TaAs (tantalum arsenide) (I41md, #109), under biaxial strain of -1.5% in the (110) plane
functional: PET-OMat-S (machine-learned potential)
volume: 17 Å³ per atom